First-principles data

| crystal | space group | system | method | remark | result |
|---|---|---|---|---|---|
| Hg3Te2 | No. 164 | - | r2SCAN meta-GGA | - | enthalpy of formation -0.1 eV atom⁻¹ |
| SiO2-STF at T = 320 K and P = 1 bar | - | - | PBE-D3(BJ) | - | ΔE vs. quartz 10.8 kJ/mol per T |
| SnSi2O6 | No. 5 | V_O⁰ center, O-rich regime | r2SCAN meta-GGA | - | formation energy 3.8 eV |
| GeO2 doped to 10^15.5 cm⁻³ with aluminum and grown at 700 °C with the anion chemical potential a fraction 1 of the way from the anion-poor to the anion-rich limit | - | - | VASP (PBEsol) | an upper limit | common logarithm of the compensating charge per cubic centimetre 12 |